Computed values

| compound | symmetry | system | method | remark | result |
|---|---|---|---|---|---|
| aqueous conversion of [YF(OH)(H2O)6]⁺ (dodecahedral, singlet) to [YF(OH)(H2O)5]⁺ (capped octahedral, singlet) | - | balanced by liquid water | LC-ωPBE-D3(BJ)/SMD//B3LYP-D4 with no outer waters | not checked against measurements | change in standard Gibbs free energy at 25 °C -6.4 kJ/mol |
| InGaZnO4 (amorphous, 6.9 surface OH per nm²) | - | Cl atom (in ClHSi; bonded to Si; accepting an H bond from O) of the adsorbed product of the step O-H* + O-SiHCl2* → (O)2SiHCl* + HCl (earlier: SiHCl3 binds at O-H and loses Cl as HCl), coverage 0.86 per nm² | PBEsol ΔSCF on r2SCAN+rVV10 geometries | its lab check passed, but had no case like this; one small patch, and a learned potential made the glass; the surface is metastable, as it has a lower form; the product may have lower forms | binding energy E_b of the chlorine 2p3/2 level with respect to the vacuum level of the surface without adsorbates (calibrated to one measured line) 204.43 eV |
| zinc(II) selenide | F-43m | shifted (110) APB, after sliding sideways from the ideal structure, repeated every 30 Å | TASK on r2SCAN geometries | not checked against measurements; a shift away from the gap comes only from the repetition | calculated band gap reduction 0.064 eV; ΔE_v relative to the perfect crystal 0.106 eV; E_CBM − E_CBM(perfect crystal) 0.042 eV |
| silicon | - | As substitutional adjacent to a B substitutional, charge 0, C3v symmetry, local vibrational mode: the highest of 2, 2-fold degenerate | r²SCAN | - | harm. freq. 620 1/cm; harmonic wavenumber for a supercell of 64 lattice sites with single-k-point sampling 621 1/cm; harmonic LVM frequency for ¹⁰B instead of ¹¹B at the defect B site 645 1/cm |
| amorphous HfO2 with 6.7 OH per nm² | - | reaction SiMe3(OMe) → SiMe3* + OMe* (with further changes of bonds; SiMe3(OMe) = methoxytrimethylsilane), 1.19 nm² cell | HSE06-D3(BJ)//r2SCAN+rVV10 | not checked against measurements; one patch of a glass that a learned potential made; other bonds change too | ΔE_rxn (separated reactants → adsorbed products) -1.53 eV |
| amorphous In-Ga-Zn-O (In:Ga:Zn = 1:1:4) | - | O atom (neighbours Zn at 2.01 Å (which has 4 O), Zn at 2.02 Å (4 O), Zn at 2.05 Å (4 O), Zn at 2.07 Å (4 O); 1.93 Å from the defect) at an O vacancy (charge +2; the missing O was bonded to 4 Zn; nearest metals Zn at 2.0 Å, Zn at 2.1 Å, Zn at 2.2 Å, Zn at 2.8 Å and Zn at 3.3 Å) | r2SCAN ΔSCF | not checked against measurements; a learned potential made the glass; without the cell's charged background, about 0.2 eV higher per unit of positive charge | O 1s binding energy relative to the average for oxygen in the defect-free film -0.06 eV |
| abstraction reaction AlCl3 + H → AlCl2 + HCl in the gas phase | - | - | transition-state theory with Eckart tunneling on PW6B95-D3(BJ)//ωB97X-D3(BJ) | - | log10 k_HPL at 100 °C (k in cm³/molecule/s) -17.6; log10 k_HPL at 200 °C (k in cm³/molecule/s) -16.0; log10 k_HPL at 300 °C (k in cm³/molecule/s) -15.0; log10 k_HPL at 400 °C (k in cm³/molecule/s) -14.2 |
| hydroxylated wurtzite ZnO(0001), with 5.6 bridging OH per nm², after replacing 0.9 OH per nm² by Cl | - | reaction OH(surface) + HCl(g) → Cl(surface) + H2O(g), 1.08 nm² cell | RPBE//r2SCAN+rVV10 | not checked against measurements; a rebuilt layer, which a real surface needn't reach; the polar slab has an unscreened field | mean energy change of the reaction on going from zero to this coverage -1.13 eV |
| SiO2/strained-Si0.75Ge0.25(110) (in-plane lattice constant of Si) | - | Si atom (bonded to 1 H at 1.48 Å and 3 Si at 2.34 to 2.35 Å; 0.7 Å into the Si0.75Ge0.25 from the interface) in a stack | HSE06 | one small model of the interface | ground-state intrinsic atomic orbital charge q_IAO of Si 0.01 e |
| two-atom system of uncharged He and Cd in free space | - | lowest electronic state found | scalar-relativistic r2SCAN | - | E(HOMO) at a distance of 0.07 Å -4.28 eV; E(HOMO) at a distance of 0.1 Å -4.22 eV; E(HOMO) at a distance of 0.125 Å -4.19 eV; E(HOMO) at a distance of 0.15 Å -4.18 eV; E(HOMO) at a distance of 0.2 Å -4.16 eV; E(HOMO) at a distance of 0.25 Å -4.05 eV |
| F⁻ + WFCl3⁺ ion-pair channel of gas-phase WF2Cl3 under electron impact | - | - | PBE0-D3(BJ)//ωB97X-D3(BJ) | not checked against measurements | thermochemical reaction threshold ΔE(0 K) 9.45 eV |
| Ti2PbC (titanium lead carbide) | P63/mmc | (10-10) top surface, current along [-12-10], single crystal with fully diffuse surfaces | r2SCAN + a Boltzmann size-effect model | not checked against measurements; its bulk resistivity comes from a calculation that missed its lab check | electrical resistivity at T = 295 K for a square cross-section interconnect line with 5 nm width 29.5 μΩ-cm; electrical resistivity at T = 295 K for a square cross-section interconnect line with 10 nm width 21.9 μΩ-cm; electrical resistivity at T = 295 K for a square cross-section interconnect line with 20 nm width 18.1 μΩ-cm |
| gaseous In(iPr)3 | - | name: triisopropylindium | PBE0-D3(BJ)//ωB97X-D3(BJ) | not checked against measurements | VIE 7.55 eV; AIE 6.75 eV; adiabatic electron affinity 0.52 eV; vertical detachment energy (VDE) of the anion 1.13 eV |
| gas-phase reaction ReO3(OiPr) → ReO3(OH) + propene | - | - | CCSD(T)//PBE0-D3(BJ) | not checked against measurements | molar enthalpy of reaction, Δ_rH_m, at 298 K 82.6 kJ/mol |
| AlH_ads → Al_ads + H_ads on the (0001) surface of ruthenium | - | - | harmonic transition-state theory on optB88-vdW//rev-vdW-DF2 | the same calculation in rev-vdW-DF2 missed its lab check on barriers | log10 of the reverse rate constant in s⁻¹ at 300 °C, per site at unit coverages 11.6 |
| cubic boron arsenide | F-43m | In atom occupying a B lattice site, neutral | PBEsol (partly with r2SCAN force constants) + T-matrix and Boltzmann transport | the same calculation in r2SCAN missed its lab check; from a small supercell, whose images affect the defect strongly | k_L (300 K, defect conc. 1e17 cm⁻³) 1230 W/(m K); κ_L at 300 K with 1 × 10¹⁸ defects/cm³ 1060 W/(m K); phononic thermal conductivity at 300 K with 1 × 10¹⁹ defects per cubic centimetre 505 W/(m K); k_ph (300 K, defect conc. 1e20 cm⁻³) 134 W/(m K); lattice part of the thermal conductivity at 300 K with 1 × 10²¹ defects per cm³ 40.5 W/(m K) |
| gaseous GeH3Et | - | name: ethylgermane | ωB97X-D3(BJ) | - | q_Hirshfeld(Ge) 0.27 e; Hirshfeld partial charge of each terminal H ligand at the Ge center -0.07 e; Hirshfeld partial charge on the ethyl (Et) ligand -0.08 e |
| Mg in place of Al paired with Hf in place of Al at the 180° domain wall on (10-10) in wurtzite AlN | - | the zigzag inversion boundary IDB*, charge 0, defect at (0.333, 0.667, 0) and (-0.333, 0.333, -0.5) of the non-polar parent's cell, one defect per 93 Å² of wall, wall moving held flat | PBEsol on r2SCAN+rVV10 geometries | not checked against measurements | overall activation energy for the domain wall to cross the defect, easier direction 2.921 eV; ΔE_barrier for the DW to pass the defect, overall, harder direction 3.015 eV; pristine-wall migration barrier for the same area of wall 2.868 eV |
| gaseous Ti(NEt2)2 | - | name: bis(diethylamido)titanium | r2SCAN-D4//ωB97X-D3(BJ) | not checked against measurements | VIE 5.67 eV; IP_ad (cation rearranges during geometry optimization) 5.17 eV; EA (vertical) 0.11 eV; adiabatic electron affinity 0.16 eV; vertical detachment energy (VDE) of the anion 0.21 eV |
| aqueous half-reaction [Au(OH)3(H2O)] + 2 H⁺ + 2 e⁻ ⇌ [Au(OH)(H2O)] + 2 H2O | - | - | PBE0-D3(BJ)/SMD//B3LYP-D4 with no outer waters | the same calculation in ωB97M-V/SMD missed its lab check; the method's mean absolute error on like measurements is 0.38 V | standard electrode potential relative to the standard hydrogen electrode (SHE) 1.30 V |
| SiOCH model surface of methylated a-SiO2 (2.8 Si-CH3/nm², 1.4 OH/nm²) | - | reaction O-H* + Hf(NMe2)4 → O-Hf(NMe2)3* + HNMe2 (Hf(NMe2)4 = tetrakis(dimethylamido)hafnium) at a full inhibitor layer of butylphosphonic acid (bound by BuPO3H2 + OH* → PC4H10O3* + H2O; 0.7 per nm²), 1.45 nm² cell, gas at 10 Pa | transition-state theory on HSE06-D3(BJ)//r2SCAN+rVV10 | not checked against measurements; from a constrained structure, not a true saddle; one patch of a glass that a learned potential made; the slab may have a lower form; the top may be a constrained point on the way into the layer; with estimated vibrations | log₁₀ of the net reaction rate per surface site (s⁻¹) at 150 °C, side reactions ignored -1.8; log₁₀ of the net reaction rate per surface site (s⁻¹) at 250 °C, side reactions ignored -2.5; log₁₀ of the net reaction rate per surface site (s⁻¹) at 350 °C, side reactions ignored -2.9 |
| Rh | Fm-3m | free-standing 1.76 nm thick (111) film, 8 atomic layers | r²SCAN | the relaxation wasn't fully converged; magnetic here, unlike the bulk, perhaps spuriously; its moments are unsure; functionals differ widely on its moments | DOS at E_F 1.36 states/(eV atom) |
| gas-phase reaction WCl5Br → WCl5 + Br | - | - | PBE0-D3(BJ) | spin-orbit coupling is treated only roughly | BDE at 298 K 148.1 kJ/mol; reaction entropy ΔS_r (298 K, 1 bar) 143 J/(mol K) |
| zinc-blende SiGe | F-43m | Ga atom occupying a Si lattice site adjacent to the H interstitial, an ordered alloy, in its lowest form at each charge | r²SCAN | not checked against measurements | minimum principal component of the elastic dipole tensor for q = 0 (positive = expansive) 5.6 eV; median of the three elastic dipole tensor eigenvalues for the defect with charge 0 (positive when the crystal tends to expand) 5.6 eV; largest eigenvalue of the defect force-dipole tensor at charge 0 (positive when the defect expands the lattice) 8.6 eV |
| gas-phase reaction BMe(NMe2)2 → BMe(NMe2) + NMe2 | - | - | a collision-limit estimate on CCSD(T)//PBE0-D3(BJ) | not checked against measurements | upper limit of log10 k∞ (k∞ in s⁻¹) at 200 °C -30.0; upper limit of log10 k∞ (k∞ in s⁻¹) at 300 °C -21.2; upper limit of log10 k∞ (k∞ in s⁻¹) at 400 °C -15.1 |
| hydrogenated a-SiCN containing 39 atom % H (Si36N22C28H54 supercell) | - | reaction Si-CH3 + CH3OH → Si-OCH3 + CH4 of one molecule with one Si-CH3 bond, at one 1.86 Å bond picked as typical, with the attacked Si bonded to 3 N and 1 C, and the leaving C to 3 H and 1 Si at angles of 109°, 112° and 113° to the bond | r2SCAN+rVV10 | this method missed its lab check on reaction energies; the glass is a bond-switching model | reaction free energy (25 °C, 1 bar of each gas, by-product in the gas phase) -1.32 eV; reaction free energy (400 °C, 1 bar of each gas, by-product in the gas phase) -1.24 eV; reaction free energy (900 °C, 1 bar of each gas, by-product in the gas phase) -1.14 eV |
| HCl* → Cl* + H* on O-precovered Ir(111) (5.8 O/nm²) | - | 1.03 nm² cell | rev-vdW-DF2 | this method missed its lab check on clean surfaces' barriers | E_TS − E(separately adsorbed products) 0.86 eV; ΔE_a,app (covered − clean), with gas-phase reference states -0.05 eV |
| the gas-phase reaction Mg(NMe2)2 + NH3 → Mg(NH2)(NMe2) + HNMe2 | - | - | ωB97M(2)//PBE0-D3(BJ) | not checked against measurements; the saddle lies below the separated products; the reactants first form a complex; the barrier from the reactants' complex may be much higher | enthalpy of activation at 298 K (one step, relative to separated reactants) -56.6 kJ/mol |
| SiHN(CH3)2* dissociation to SiN(CH3)2* + H* at the (111) surface of molybdenum | - | - | r2SCAN+rVV10//rev-vdW-DF2 | not checked against measurements | ΔE_rxn (species adsorbed separately) -0.28 eV |
| Si-terminated C54 TiSi2(111) slab with F substituted at one Si site 3.1 Å below the surface | - | axes a < b < c | r2SCAN+rVV10 on rescaled rev-vdW-DF2 geometries | the same calculation in rev-vdW-DF2 missed its lab check on pure metals; the clean surface is partly reconstructed | E_sub (F from HF(g) − ½H2(g), Si to Si(s)) 1.34 eV; solute segregation energy (zero at the corresponding site 4.4 Å deep, negative where this site is more stable) -0.51 eV |
| an isolated pair of neutral Kr and Ta atoms | - | lowest electronic state found, head-on collision, by centre-of-mass energy | scalar-relativistic Hartree-Fock | not checked against measurements | turning-point distance for a collision energy of 300 eV 0.932 angstrom; turning-point distance for a collision energy of 1000 eV 0.683 angstrom; turning-point distance for a collision energy of 3000 eV 0.505 angstrom |
| amorphous WO3 with 4.1 OH/nm² (model of the native oxide on W) | - | reaction Hf(OiPr)4 → Hf(OiPr)3* + OiPr* (Hf(OiPr)4 = tetraisopropoxohafnium), 1.46 nm² cell | r2SCAN+rVV10 | this method missed its lab check on barriers; one patch of a glass that a learned potential made | barrier height measured from the adsorbed state 0.95 eV; transition-state energy relative to the separated reactants -1.50 eV |